First-principles data

TiSiC2 (space group P3m1), (11-20) in-plane biaxial strain of +1.6% by MACE-MPA-0 (machine-learned potential) -> average volume per atom 11.9 Å³ per atom
InScAl2N4 (space group Pm) by PET-MAD-S 1.6 (machine-learned potential) -> average volume per atom 12.5 Å³ per atom
TiTa (space group Cmmm), (001) in-plane biaxial strain of +2% by rSCAN -> average volume per atom 17.7 Å³ per atom
Ba2LaTaO6 (space group Pmm2) by GGA-PBEsol -> average volume per atom 17.7 Å³ per atom